Calculated properties

r2SCAN+rVV10 gives a Pd interstitial defect (Pd$_{i}$) in BiSbTe$_{3}$ (P2/m, No. 10) (ordered phase of the alloy) a distance from the Pd atom to its nearest neighbour, Te (charge 0) of 2.67 Å.